Calculated properties

formula, system, method, remark, result
clean GaN(11-20), "neutral As atom on N's site, 1.14 nm² cell", ωB97M-V//r2SCAN+rVV10, r2SCAN+rVV10 missed its lab check, "surface segregation energy from the fifth atomic layer (negative if favorable) -3.53 eV; ΔE_seg, 5th → 2nd atomic layer (< 0 if favourable) -0.53 eV; total-energy difference E3 − E5 for segregation from the fifth to the third atomic layer -0.31 eV; ΔE_seg from layer 5 to layer 4 (negative values favour segregation) -0.07 eV"
zinc-blende indium phosphide, "complex formed by substitutional C on the P site and substitutional O on the P site, charge 0, atom: In with 1 C at 2.18 Å and 2 P at 2.55 to 2.56 Å, 2.2 Å from the defect", HSE06 ΔSCF on r2SCAN geometries, "such values missed their lab check, which had only other elements; one k-point can split like atoms by about 0.3 eV", binding-energy shift of the In 3d photoemission peak from its position in the defect-free material 0.34 eV